Calculated properties

B₅N₆Sb [P3m1] | GFN1-xTB (tight binding) | volume 7.4 Å³ per atom
Janus SSeSn [P3m1], ε_biax = +0.75% in the (0001) plane | PET-MAD-S 1.6+D3(BJ) (machine-learned potential) | volume 24.6 Å³ per atom
PtS₄Zr [C2/m] | optB88-vdW | volume 21.0 Å³ per atom
AgCo₃Ni₄ [P2/m] | SevenNet-0 (machine-learned potential) | shear modulus (Hill average) 61.44 GPa | Young's modulus (Hill average) 166.0 GPa | Poisson's ratio (Hill average) 0.351 | longitudinal speed of sound in a polycrystal 5.397 km/s | transverse speed of sound in a polycrystal 2.586 km/s | elastic Debye temperature 381.0 K
CoNbSn [F4̄3m] | r2SCAN | calculated band gap 1.17 eV
Cl₆K₂W [Fm3̄m] | PBEsol | density 3.480 g/cm³ | mean distance to the nearest neighbour 2.593 Å | lattice constant a 9.677 Å | mean distance from the K site to its 12 nearest neighbours 3.422 Å; vs experiment: a = 9.88 Å (K2PtCl6 type)
CNbTa [P3m1] | r2SCAN+rVV10 (remark: doubtful: it includes the strain energy of another functional's geometry) | formation energy -0.68 eV per atom
CuPt-ordered AsIn₂P, ε_biax = +1% in the (0001) plane | GFN1-xTB (tight binding) | volume 27.5 Å³ per atom
fluorite-type CoSi2 [Fm-3m], -1.5% biaxial strain in the (001) plane | PET-OMat-S (machine-learned potential) | lowest optical phonon at the zone centre (negative if imaginary) 296.5 cm⁻¹
SiV [Amm2] | PBE | density of states within about 0.2 eV of the Fermi level 0.564 states/eV per atom | mean Fermi velocity 4.335 10⁵ m/s
NbNi9Al2 [P4/mmm], +0.75% uniaxial strain along [100] | optB88-vdW | volume 11.7 Å³ per atom
zinc-blende CGe, uniaxially strained by +1.2% along [111] | r2SCAN (remark: without LO-TO splitting) | highest zone-center phonon 670 cm⁻¹